{"formula": "CoSi", "sg": "P213", "case": "Ir on Si's site", "xc": "DFT (PBEsol)", "remark": "it's magnetic in only some functionals", "Ir defect site moment along the supercell's total magnetic moment [Bohr magnetons]": 0.00}